| formula | system | theory | remark | result |
|---|---|---|---|---|
| Sn_Mo point defect in suspended monolayer 2H-MoSe2 | - | r2SCAN+rVV10 | a lower bound, as the guest's own compounds aren't counted; not checked against measurements | E_f(q = 0), Mo-rich, μ_Sn = μ(α-Sn) 4.31 eV; E_f(q = 0), Se-rich, μ_Sn = μ(α-Sn) 2.27 eV |
| amorphous Al2O3 with 7.2 OH/nm² | bis(tert-butylimido)bis(dimethylamido)molybdenum adsorbed on a full inhibitor layer of butylphosphonic acid (bound by BuPO3H2 + OH* → PC4H10O3* + H2O; 5.4 per nm²), less one molecule per cell,, 1.11 nm² supercell, gas pressure 10 Pa | transition-state theory on rev-vdW-DF2//r2SCAN+rVV10 | not checked against measurements; crowded by its periodic images; one patch of a glass that a learned potential made; the reference layer relaxed to a lower form; the slab has a lower form; with estimated vibrations | log10 of the equilibrium fractional coverage by the intact molecule at 250 °C, ignoring reactions -9.2 |
| monoclinic hafnium dioxide | Li interstitial, direction-averaged, q = +1, n_def = 1e20 cm⁻³, carrier-phonon scattering not included | HSE06 (partly with r2SCAN force constants) + T-matrix and Boltzmann transport | the same calculation in r2SCAN missed its lab check on dopants that give free carriers; the defect's scattering is probably a little low; the host's anharmonic force constants fit less well than usual; rough, as an atom is too loosely held to be harmonic | κph at T = 200 K 18.3 W m⁻¹ K⁻¹; κph at T = 400 K 8.86 W m⁻¹ K⁻¹; κph at T = 600 K 6.06 W m⁻¹ K⁻¹ |
| O vacancy in the vicinity of the a-InGaZnO4/a-SiO2 interface (model no. 2) | distance to interface 1 = 3.2 Å, in a-InGaZnO4, nearest neighbors 2 × Ga, 1 × Zn | HISS | one site in one model; the glass itself may hold the carrier; a nearby site is lower; a lower state of another sort isn't counted; not converged with the cell's size; a lower structure may be missing; the same calculation in HSE06 missed its lab check | (+2/0) charge transition level above the a-InGaZnO4 VBM 2.73 eV |
| the gas-phase reaction SiI3N(C(CH3)(NCH3))(CH3) → SiI2N(C(CH3)(NCH3))(CH3) + I | - | ωB97M(2)//PBE0-D3(BJ) | - | heat of reaction, ΔH, at 298 K 277.8 kJ/mol |
| 2×1-reconstructed clean Si(001) | reaction SiH2Cl2(g) → SiHCl2* + H* (dissociative adsorption; SiHCl2 goes to the P atom and H to the Si atom) at the two atoms of one dimer (bare Si and bare P), surface supercell of 2.36 nm² | r2SCAN+rVV10 | - | zero-point correction to Ea from the adsorbed state -0.02 eV; ZPE correction to the apparent activation barrier, measured from the separated reactants -0.01 eV; zero-point vibrational contribution to ΔE_ads in the pre-reaction state 0.01 eV; difference in zero-point energy between the product and the separated reactants (product minus reactants) 0.03 eV |
| a-Si3N4 with 4.3 NH2/nm² and 4.3 NH/nm² | reaction Mo(PhEt)2 → Mo(PhEt)* + PhEt (Mo(PhEt)2 = bis(ethylbenzene)molybdenum) at a full inhibitor layer of butanal (bound by butanal → C4H8O*; 0.9 per nm²), supercell area of 1.16 nm² | r2SCAN+rVV10 | not checked against measurements; crowded by its periodic images; from a constrained structure, not a true saddle; its edge-sharing tetrahedra may be unusually reactive; one patch of a glass that a learned potential made; the slab has a lower form | Ea from the adsorbed state 1.48 eV |
| dissociative ionization of gaseous V(SH) by electron impact yielding V⁺ + SH + 2 e⁻ | - | PBE0-D3(BJ)//ωB97X-D3(BJ) | not checked against measurements | reaction threshold energy from thermochemistry at 0 K 9.99 eV |
| reaction Mo(N(CH3)2)2N* → Mo(N(CH3)2)N* + N(CH3)2* on Mo/N-terminated β-Mo2N(001) | - | rev-vdW-DF2 | this method missed its lab check | forward activation barrier from the adsorbed reactant 1.54 eV |
| amorphous InGaZnO4 | O atom (bonded to 3 In; 3.46 Å from the defect) at interstitial H (charge +1; as a hydroxyl; nearest metals Zn at 2.2 Å, Zn at 2.4 Å, In at 2.5 Å, Ga at 2.7 Å and Ga at 2.8 Å) | HSE06 on r2SCAN geometries | such values missed their lab check; a learned potential made the glass | ¹⁷O C_Q 5.88 MHz |
| Cl at the Σ3 (111)[1-10] symmetric tilt grain boundary (coherent twin) in fcc Ir | 1.3 solute atoms per nm² | DFT (PBEsol) | the same calculation in r2SCAN missed its lab check | segregation energy at the most stable site, relative to the most stable site in bulk Ir (negative = bound) -0.17 eV |
| GaI⁺ + Br + 2e⁻ channel in electron ionization of gaseous GaBrI | - | PBE0-D3(BJ)//ωB97X-D3(BJ) | not checked against measurements | reaction threshold energy from thermochemistry at 0 K 10.80 eV |
| 4H-silicon carbide | O–N defect pair (O_C–N_C), 4H polytype, charge 0, spin 1/2, on the hexagonal site of C and the quasi-cubic site of C, about Cs symmetry, nucleus: Si with 4 C at 1.87 to 1.90 Å, 3.1 Å from the atom with the most spin, mean of 2 alike | PBEsol on HSE06 geometries | this charge is never the stable one | spin density integrated over the atom's Voronoi cell 0.012 electrons |
| AlH3(N(CH3)3)* → AlH3* + N(CH3)3* on the Rh(111) surface | - | optB88-vdW//rev-vdW-DF2 | this method puts whole depositions too far uphill | reaction energy for separately adsorbed reactants and products 0.28 eV |
| amorphous In-Ga mixed oxide with a molar In-to-Ga ratio of 1:1 | In atom (bonded to 5 O; 3.87 Å from the defect) at an O vacancy holding one H (charge -1; as H on metal; the missing O was bonded to 4 In; nearest metals In at 2.1 Å, In at 2.3 Å, In at 2.3 Å, In at 2.6 Å and Ga at 3.1 Å) | r2SCAN meta-GGA | not checked against measurements; a learned potential made the glass; it may ionize in a larger cell; metals trap two of the electrons, and in HSE06 such forms are almost never as stable as charge +1; without the cell's charged background, about 0.2 eV higher per unit of positive charge; with the core hole its sign may differ | In 1s BE shift (initial state only) vs. mean In BE of the defect-free film 0.27 eV; initial-state indium 1s core-electron binding energy minus that of the same atom without the defect 0.03 eV |
| amorphous In-Ga-Zn oxide (In:Ga:Zn = 2:1:1) | In atom (bonded to 5 O; 2.89 Å from the defect) at interstitial H (charge +1; as a hydroxyl; nearest metals In at 2.6 Å, In at 2.8 Å, Ga at 2.8 Å, In at 2.9 Å and Ga at 3.1 Å) | HSE06 on r2SCAN geometries | such values missed their lab check, which had only other elements; a learned potential made the glass | ¹¹⁵In nuclear quadrupole coupling constant (C_Q) 63 MHz |